Calculated properties

lanthanum magnesium vanadium nitride LaMg2VN4 (space group Pmn2_1) by DFT-r2SCAN → average volume of lanthanum atoms by Bader partitioning 20.6 Å³, average volume of magnesium atoms by Bader partitioning 5.4 Å³, average volume of vanadium atoms by Bader partitioning 7.9 Å³, average volume of nitrogen atoms by Bader partitioning 18.2 Å³